Calculated properties

| Crystal | Space group | Case | Theory | Remark | Result |
|---|---|---|---|---|---|
| purple plague (AuAl2) | #225 | Ar bound to the Al vacancy, Ar next to 4 Au and 6 Al | PBEsol on rescaled r2SCAN geometries | not checked against measurements | interstitial Ar–vacancy binding energy without zero-point correction (positive = attractive) 2.46 eV; zero-point-corrected vacancy binding energy E_bind of interstitial Ar (ZPE from r2SCAN, positive when binding is favorable) 2.47 eV |
| MoN | Pnma | Ar trapped at a vacancy of Mo, Ar next to 6 N and 8 Mo | r2SCAN | not checked against measurements; the small cell strains the interstitial, raising its energy | interstitial Ar–vacancy binding energy without zero-point correction (positive = attractive) 5.40 eV; Eb of interstitial Ar to the vacancy (with ZPE, Eb > 0 for attraction) 5.40 eV |